{"formula": "W2MoSe3STe2", "sg": "P1", "case": "Cm order with 17% unlike pairs", "xc": "M06-SX", "remark": "doubtful: it includes the strain energy of another functional's geometry", "relative energy taking the Cm atomic ordering with 42% unlike-species pairs as zero [meV atom⁻¹]": -8.105}
{"formula": "HgIn2PbI3Cl", "sg": "P-1", "case": "P1 order with 47% unlike pairs", "xc": "WC", "remark": "doubtful: it includes the strain energy of another functional's geometry", "relative energy taking the Cm atomic ordering with 42% unlike-species pairs as zero [meV atom⁻¹]": 15.21}
{"formula": "Ga5NPAs3", "sg": "P1", "case": "P1 order with 45% unlike pairs", "xc": "DFT-HSE06", "relative energy taking the Cm atomic ordering with 42% unlike-species pairs as zero [meV atom⁻¹]": 2.164}
{"formula": "Be2ZnCd2SSe4", "sg": "Cm", "case": "P1 order with 50% unlike pairs", "xc": "PET-MAD-S 1.6 (machine-learned potential)", "relative energy taking the Cm atomic ordering with 42% unlike-species pairs as zero [meV atom⁻¹]": 5.009}
{"formula": "Pb8S5Se3", "sg": "Cm", "case": "Cm order with 50% unlike pairs", "xc": "DFT-r2SCAN", "relative energy taking the Cm atomic ordering with 42% unlike-species pairs as zero [meV atom⁻¹]": 0.214}
{"formula": "ordered Si0.75Ge0.25C", "sg": "P3m1", "xc": "DFT-PBEsol", "relative energy taking the Cm atomic ordering with 42% unlike-species pairs as zero [meV atom⁻¹]": 4.331}